DFT results

At the r²SCAN on HSE06 geometries level, the Ge-Zn pair (GeSi–ZnSi) in Si (charge 0, spin 1, about Cs symmetry, nucleus: Si with 4 Si at 2.36 to 2.37 Å, 6.68 Å from the atom with the most spin, mean of 2 alike) (remark: the ground state is unsure; the isotropic part lacks core polarization) shows an isotropic hyperfine interaction with the ²⁹Si nucleus of -6.94 MHz and an anisotropic part b of the silicon-29 hyperfine interaction (where A∥ = a + 2b) of -2.17 MHz.
According to PBEsol on HSE06 geometries, interstitial B in α-quartz SiO2 (P3221) (charge +2, spin 1/2, about C1 symmetry, nucleus: Si with 4 O at 1.58 to 1.77 Å, 2.86 Å from the atom with the most spin) (remark: this charge is never the stable one; the isotropic part lacks core polarization) has an isotropic hyperfine interaction with the ²⁹Si nucleus of -56.6 MHz and an anisotropic part b of the silicon-29 hyperfine interaction (where A∥ = a + 2b) of -2.79 MHz.
At the DD-PBE0 on HSE06 geometries level, the C self-interstitial ($\mathrm{C_{i}}$) in 4H-CSi (P6$_{3}$mc, No. 186) (4H polytype, charge -1, spin 1/2, about Cs symmetry, nucleus: Si with 4 C at 1.78 to 1.90 Å, 1.78 Å from the atom with the most spin, the higher in isotropic coupling's size of 2 such) (remark: the isotropic part lacks core polarization) shows an isotropic hyperfine interaction with the ²⁹Si nucleus of 31.5 MHz and an anisotropic part b of the silicon-29 hyperfine interaction (where A∥ = a + 2b) of 0.65 MHz.
According to r²SCAN on HSE06 geometries, As on the N site (AsN) in beta-N$_{4}$Si$_{3}$ (charge -3, spin 1/2, on the N site with 3 Si at a mean 1.74 Å, about C1 symmetry, nucleus: Si with 3 N at 1.86 to 1.88 Å, 2.67 Å from the atom with the most spin) (remark: this charge is never the stable one; the isotropic part lacks core polarization) has an isotropic hyperfine interaction with the ²⁹Si nucleus of 13.6 MHz and an anisotropic part b of the silicon-29 hyperfine interaction (where A∥ = a + 2b) of -13.6 MHz.
According to DD-PBE0 on HSE06 geometries, an O-site vacancy (VO) in N$_{2}$OSi$_{2}$ (Cmc2$_{1}$, No. 36) (charge +1, spin 1/2, about Cs symmetry, nucleus: Si with 3 N at 1.69 to 1.70 Å, with the most spin, mean of 2 alike) (remark: this charge is never the stable one; the isotropic part lacks core polarization) has an isotropic hyperfine interaction with the ²⁹Si nucleus of -164 MHz and an anisotropic part b of the silicon-29 hyperfine interaction (where A∥ = a + 2b) of -22.2 MHz.